DFT results

formula & symmetry & system & method & remark & result \\
\hline
CaTi₂O₄ & Cmcm & Ti-site P, 12.5% P & GGA-PBEsol & - & density of states within about 0.4 eV of the Fermi level 0.354 states/eV per atom \\
La5Ni5Cu2 & C2/m & - & LDA & - & density of states within about 0.4 eV of the Fermi level 0.702 states/eV per atom \\
CuFeSb & R3̄m & Cu-site Pd (6-fold site), 1 in 8 & GGA-PBEsol & - & density of states within about 0.4 eV of the Fermi level 0.816 states/eV per atom; spin polarisation near the Fermi level -40.42 %; net spin moment of the cell 13.66 μB; largest spin moment on one atom 2.008 μB \\
hcp ruthenium & - & substitutional Lu dopant, 1 in 36 & HSE & - & density of states within about 0.4 eV of the Fermi level 0.639 states/eV per atom \\
SrRh₆GeAs₃ & P6̄m2 & As-site Sn, 1 in 9 & r2SCAN+SOC & - & density of states within about 0.4 eV of the Fermi level 0.444 states/eV per atom \\
Hf2MoFe3 & R-3m & neutral Mo vacancy, 24-atom cell & GGA-PBEsol & not the ground state & density of states within about 0.4 eV of the Fermi level 1.047 states/eV per atom; spin polarisation near the Fermi level -17.28 %; net spin moment of the cell 10.28 μB; largest spin moment on one atom 1.342 μB \\
Sc₂NbB₆ & P6/mmm & neutral antisite Nb on the Sc sublattice, 27-atom cell & r²SCAN & - & density of states within about 0.4 eV of the Fermi level 0.111 states/eV per atom \\
TiCu₂Al₃ & Pm & neutral Cu vacancy defect (11-fold site), 24-atom cell & GGA-PBEsol & - & density of states within about 0.4 eV of the Fermi level 0.465 states/eV per atom \\